Calculated properties

Calculations on Pb1 Ta3 (I-42m, No. 121) with HSE06 yield a computed band gap of 0.0 eV. Measurements on Pb1 Ta3 (Pm-3n) find a band gap of 0 eV (a metal, no gap).

With HSE06+D3(BJ), we obtain for Br1 I2 Ti1 (Ama2, No. 40) (+3% uniaxial deformation along [010]) a magnetic moment of 0.2 μB per atom.